DFT results

We ran r²SCAN on Se on O's site in MgAl2O4 spinel [Fd-3m] and found that its net atomic charge of Se from Bader analysis, defect charge state +4 is 0.76 e, its net atomic charge of Se from Bader analysis, defect charge state +1 is -0.98 e and its net atomic charge of Se from Bader analysis, defect charge state 0 is -1.59 e.